Zr2TiTe2 (Cmcm) / PET-OMAD-S (machine-learned potential) (remark: doubtful: it includes the strain energy of another functional's geometry) / mixing energy relative to Zr3Te2 and Ti3Te2 in the I4/mmm structure: 36.09 meV per atom
ZrTi5Te4 (Cmmm) / PET-OMAD-S (machine-learned potential) (remark: doubtful: it includes the strain energy of another functional's geometry) / mixing energy relative to Zr3Te2 and Ti3Te2 in the I4/mmm structure: 24.13 meV per atom